We ran RPBE on r²SCAN geometries on Nb hopping between interstitial positions in titanium disilicide (TiSi₂) (space group Fddd, orthorhombic) (cell setting with a < b < c) (remark: not checked against measurements; a lower, disordered structure isn't counted) and found that its migration energy along [101] is 1.49 eV, its migration energy for three-dimensional diffusion is 1.57 eV, its dissolution energy of Nb at the rate-limiting saddle point (reference: bulk niobium) is 4.07 eV, its relative energy of the true interstitial configuration, referenced to the most stable configuration with the atom on a host site is 0.28 eV and its migration barrier for purely interstitial diffusion, without occupying a host lattice site is 1.29 eV.